DFT results

Crystal  Space group  Method  Remark  Result
orthorhombic ordered Ta0.25Nb0.75O2F  Pmm2  DFT (PBEsol)  doubtful  harmonic mean of the directional hole effective masses 1.389 mₑ
orthorhombic ordered In0.6Al0.2Ga0.2P  C222_1  DFT (PBEsol)  doubtful: it relaxed to a cell whose proportions differ from the given one's by over 8%  harmonic mean of the directional hole effective masses 0.198 mₑ; ΔE_mix vs. I-4m2 In3Ga2P5 and I-4m2 In3Al2P5 1.145 meV per atom